Computed values

compound  system  functional  remark  result
gaseous Si(OMe)3(OiPr)  name: isopropoxytrimethoxysilane  G0W0@ωB97X-D3(BJ)//ωB97X-D3(BJ)  not checked against measurements  binding energy of occupied level 20, counted from the highest, with levels of like energy grouped 22.5 eV; binding energy of occupied level 21, counted from the highest, with levels of like energy grouped 22.5 eV; binding energy of occupied level 22, counted from the highest, with levels of like energy grouped 24.7 eV; binding energy of occupied level 23, counted from the highest, with levels of like energy grouped 30.9 eV; binding energy of occupied level 24, counted from the highest, with levels of like energy grouped 31.9 eV
gaseous AlMe2(Me-amd)  name: (N,N'-dimethylacetamidinato)dimethylaluminium  G0W0@ωB97X-D3(BJ)//ωB97X-D3(BJ)  not checked against measurements  binding energy of occupied level 20, counted from the highest, with levels of like energy grouped 24.1 eV; binding energy of occupied level 21, counted from the highest, with levels of like energy grouped 26.9 eV; binding energy of occupied level 22, counted from the highest, with levels of like energy grouped 29.6 eV
gaseous AlMe2(OPh)  name: dimethyl(phenoxo)aluminium  G0W0@ωB97X-D3(BJ)//ωB97X-D3(BJ)  not checked against measurements  binding energy of occupied level 20, counted from the highest, with levels of like energy grouped 23.2 eV; binding energy of occupied level 21, counted from the highest, with levels of like energy grouped 26.1 eV; binding energy of occupied level 22, counted from the highest, with levels of like energy grouped 30.9 eV
gaseous GaCl2(dmp)  name: dichloro(3-dimethylaminopropyl)gallium  G0W0@ωB97X-D3(BJ)//ωB97X-D3(BJ)  not checked against measurements  binding energy of occupied level 20, counted from the highest, with levels of like energy grouped 23.7 eV; binding energy of occupied level 21, counted from the highest, with levels of like energy grouped 24.0 eV; binding energy of occupied level 22, counted from the highest, with levels of like energy grouped 25.4 eV; binding energy of occupied level 23, counted from the highest, with levels of like energy grouped 25.8 eV; binding energy of occupied level 24, counted from the highest, with levels of like energy grouped 25.9 eV; binding energy of occupied level 25, counted from the highest, with levels of like energy grouped 25.9 eV
gaseous Zn(dmae)2  name: bis(2-dimethylaminoethoxo)zinc  G0W0@ωB97X-D3(BJ)//ωB97X-D3(BJ)  not checked against measurements  binding energy of occupied level 20, counted from the highest, with levels of like energy grouped 16.2 eV; binding energy of occupied level 21, counted from the highest, with levels of like energy grouped 16.7 eV; binding energy of occupied level 22, counted from the highest, with levels of like energy grouped 16.8 eV; binding energy of occupied level 23, counted from the highest, with levels of like energy grouped 16.9 eV; binding energy of occupied level 24, counted from the highest, with levels of like energy grouped 19.1 eV; binding energy of occupied level 25, counted from the highest, with levels of like energy grouped 19.2 eV
gaseous ZnEt2(NHMe2)  name: (dimethylamine)diethylzinc  G0W0@ωB97X-D3(BJ)//ωB97X-D3(BJ)  not checked against measurements  binding energy of occupied level 20, counted from the highest, with levels of like energy grouped 19.4 eV; binding energy of occupied level 21, counted from the highest, with levels of like energy grouped 21.7 eV; binding energy of occupied level 22, counted from the highest, with levels of like energy grouped 23.1 eV; binding energy of occupied level 23, counted from the highest, with levels of like energy grouped 23.6 eV; binding energy of occupied level 24, counted from the highest, with levels of like energy grouped 29.1 eV